Simulation summary

## monoclinic Bi₃SbGa₂Te₉ [Cm], free-standing 2D crystal, 2 ML
hybrid DFT (HSE06) results
remark: doubtful
VBM depth below vacuum: 5.2 eV

## Cu₂CrS₄, free-standing 2D crystal
r2SCAN-L results
VBM depth below vacuum: 5.5 eV

## orthorhombic HgZn₄S₄Se [Imm2], (100) surface plane, t_film = 3.9 Å
DFT (r2SCAN) results
VBM depth below vacuum: 5.9 eV

## trigonal BaSbAsO₆ [P312], (112̄0) surface plane, t_film = 7.7 Å
BEEF-vdW results
VBM depth below vacuum: 7.1 eV